{"formula": "VO(SeO₄)", "sg": "C2/c, No. 15", "xc": "r²SCAN", "field gradient Vzz (V) [×10²¹ V/m²]": -4.40, "field gradient's asymmetry (V)": 0.38, "quadrupole coupling size (V) [MHz]": 5.53, "highest NQR line (V) [MHz]": 1.17, "field gradient Vzz (Se) [×10²¹ V/m²]": -3.01, "field gradient's asymmetry (Se)": 0.91}
{"formula": "Ca₄CdTe₅", "sg": "R3̄m, No. 166", "xc": "r²SCAN+rVV10", "field gradient Vzz (Cd) [×10²¹ V/m²]": 0.95, "field gradient's asymmetry (Cd)": 0.00}
{"formula": "Sr₃ZrSi₂O₉", "sg": "P2₁/c, No. 14", "xc": "r²SCAN", "field gradient Vzz (Zr) [×10²¹ V/m²]": 10.3, "field gradient's asymmetry (Zr)": 0.74, "quadrupole coupling size (Zr) [MHz]": 44.0, "highest NQR line (Zr) [MHz]": 12.2}
{"formula": "Tb₅Tl₃", "sg": "P6₃/mcm, No. 193", "xc": "r²SCAN", "field gradient Vzz (Tl) [×10²¹ V/m²]": 38.8, "field gradient's asymmetry (Tl)": 0.04}